First-principles data

Ge2OF4 (space group Cc), neutral F vacancy (site 1 of 4), 28-atom cell by rVV10 → M_tot per cell 1 Bohr magnetons
Au1 Pd3 Sr4 Zn4 (space group Pm) by DFT-LDA → density of states N(E) averaged over approximately EF ± 0.4 eV 0.447 states/eV per atom
B7P2As3Sb2 (space group R3m), Ni substituting for B (next to 1 As and 3 P), 1 in 28 by MACE-MPA-0 (machine-learned potential) → substitutional energy 0.52 eV
ZrSe2 (space group R-3m), sheet, 2 layers by rVV10 (remark: doubtful) → electron band mass 0.37 m₀
Mo1 S8 V1 W2 (space group Imm2) by DFT (r2SCAN) (remark: doubtful) → density of states N(E) averaged over approximately EF ± 0.4 eV 0.253 states/eV per atom
Al6 Nb1 W1 (space group C2/m), (010) surface, 9.7 Å thin film by DFT (r2SCAN) → density of states N(E) averaged over approximately EF ± 0.2 eV 0.281 states/eV per atom
Pd2AsTe (space group P-6m2) by hybrid DFT (HSE06) → calculated electronic band gap 0.00 eV
scheelite-type ScVO4 (space group I4_1/a), (001) surface, 7.9 Å thin film by DFT-LDA → E_vac − E_CBM 5.67 eV
La4 O12 Ti3 (space group R-3), Fe_Ti defect (site 2 of 2), 1 in every 6 substituted by DFT (PBEsol) → M_tot per cell 4 Bohr magnetons, maximum site-projected spin moment 2.997 Bohr magnetons
CuSn4 (space group P4/nbm), (101) surface, 6.4 Å film by hybrid DFT (HSE06) (remark: doubtful: it includes the strain energy of another functional's geometry) → surface energy per unit area 0.44 J m-2
C1 Hf2 Ni1 (space group Cmcm) by DFT (PBEsol) → average volume per atom 14.1 A^3/atom
CaCo2P2 (space group P4/nmm), (100) surface, 7.7 Å film by HISS → calculated electronic band gap 0.00 eV
MgAg2SiSSe3 (space group Cm) by hybrid DFT (HSE06) → formation enthalpy -0.66 eV atom⁻¹
Ba4 Cu1 Ge4 Mg1 O14 (space group P-4) by vdW-DF2 → maximum site-projected spin moment 0.613 Bohr magnetons
Ni3AuZn2 (space group P4/mmm), (110) surface, 7.9 Å film by optPBE-vdW → workfunction 4.99 eV
Al1 Ga1 P2 Se4 Te4 (space group P1) by WC (remark: doubtful: it relaxed to a cell whose proportions differ from the given one's by over 8%) → directionally averaged hole effective mass (harmonic mean) 0.307 m₀, enthalpy of mixing ΔH_mix from the P1 end members AlPTe2Se2 and GaPTe2Se2 -0.006 meV per atom
LaScIn (space group P4/nmm), Sn substituting for In, 1 in 8 by SOGGA → density of states N(E) averaged over approximately EF ± 0.4 eV 1.378 states/eV per atom
Ag2 Ca1 Ga2 (space group P4/nmm), (100) surface, 6.4 Å thin film by SevenNet-0 (machine-learned potential) → surface energy per unit area 0.65 J m-2
TaVFe (space group P4/nbm) by r²SCAN+rVV10 → calculated electronic band gap 0.00 eV
YAlO3 perovskite, Ir_Al defect, 1 in every 8 substituted by DD-PBE0 → calculated width of the largest electronic gap close to EF 5.923 eV, calculated energy of the lowest unoccupied state relative to the highest occupied state 5.923 eV
Co1 Ga1 Ru1 Zr1 (space group F-43m), (110) surface, 4.3 Å thin film by DFT (r2SCAN) → mean NN distance 2.488 angstrom, slab thickness between the outermost nuclei 2.432 angstrom, shortest interatomic distance 2.451 angstrom
Nb1 Sc1 Si1 (space group I4/mmm), (100) surface, 5.7 Å thin film by DFT (PBEsol) → surface energy per unit area 2.11 J m-2
Al6 Sr5 (space group P-6m2), Ba_Sr defect (14-fold site), 1 in every 20 substituted by DFT (r2SCAN) → cell parameter a 5.872 angstrom, cell length c 10.76 angstrom, ⟨dNN⟩ (dopant site, 14-fold coordination) 3.574 angstrom, relative change in mean atomic volume 0.669 %
Ca2 Cs1 H6 Rb1 (space group Fm-3m) by vdW-DF → compression modulus 23 GPa